First-principles data

Formula & Space group & Method & Lowest ω$_{opt}$(Γ) (< 0 if imaginary) [cm⁻¹] \\
\hline
MgYZn$_2$Hg & I$\bar{4}$m2 & vdW-DF-C09 & 91.44 \\